Zr2IrNi in Amm2 | DFT (r2SCAN) | volume 18 Å³ per atom